Al1 In1 N3 Sc1 (P2/m), neutral missing indium atom (site 2 of 2), 48-atom cell; PBEsol (remark: doubtful: the moment doesn't fit the electron count, so bands are partly filled on this k-mesh); calculated largest gap near E_F: 1.323 eV; calculated occupied-unoccupied gap: 0.000 eV
C2 Ga2 Mo3 Ti1 (P3m1); HSE06; mean density of states in a window of roughly ±0.2 eV centred on E_F: 0.306 states/eV per atom